DFT results

## K3HCl2 [P-3m1, trigonal]
r2SCAN+rVV10 results
conduction-band density-of-states effective mass: 0.49 m_0
effective DOS Nc (T = 300 K): 8.6e+18 per cm³
energy separation between the two lowest conduction bands: 1.40 eV
hole mass: 6.1 m_0
mh* (DOS): 11 m_0
effective density of states in the valence band at room temperature: 8.9e+20 per cm³

## Li4CoH6 [P4/mnc]
HSE results
max. abs. magnetic moment per Co atom (within atomic spheres): 0.76 Bohr magnetons

## Y2AgSb4 [P-4m2, tetragonal]
r2SCAN+rVV10 results
abs. cross section per particle volume (small sphere in water, 400–700 nm): 18 μm²/μm³
abs. cross section per particle volume (small sphere in water, 700–1350 nm): 6.4 μm²/μm³

## Cu2HgSnSe2S2 [Fmm2, orthorhombic]
HSE results
calculated band gap Eg: 0.54 eV

## K2F3 [Imma, orthorhombic]
HSE results
calculated band gap Eg: 2.95 eV

## BaIr2Ga2 [Fddd, orthorhombic]
r²SCAN results
real permittivity ε′ at 633 nm: 5.1
ε″(633 nm): 17

## Co5Ni3 [Cmmm, orthorhombic]
r²SCAN results
remark: metallic, and in good metals electrons carry most of the heat
Pugh ratio (K/G): 2.93
longitudinal elastic wave velocity (vl): 5.89 km/s
transverse acoustic velocity: 2.85 km/s
vm: 3.21 km/s
Debye temperature θD: 434 K
minimal lattice thermal conductivity (k_min): 1.3 W/m·K

## Ca2Au3In [Fmmm, orthorhombic]
r²SCAN results
average Bader volume per Ca atom: 13.9 Å3
average Bader volume per Au atom: 28.9 Å3
average Bader volume per In atom: 24.7 Å3